Ba2H2Br3Cl (Pm, no. 6) was studied in r²SCAN (remark: doubtful), where its harmonic mean of the directional hole effective masses equals 1.145 m0.
Within r²SCAN, Cd3Zn2Te5 (Cm, no. 8) is found to have a harmonic mean of the directional hole effective masses of 0.239 m0.
Sr6As2PAt3 (C2/m) was studied in HSE, where its harmonic mean of the directional hole effective masses equals 0.611 m0 and its mixing enthalpy with respect to R-3m Sr2PAt and R-3m Sr2AsAt equals 0.470 meV atom⁻¹.
NaZnHgGaO4 (I-4, no. 82) was studied in TASK, where its harmonic mean of the directional hole effective masses equals 0.838 m0.